Calculated properties

Task: estimate the r2SCAN-L result for a neutral Hf vacancy in CuInHfO4 (Pmc21) (28-atom cell).
Answer: density of states within about 0.4 eV of the Fermi energy 0.319 states/eV per atom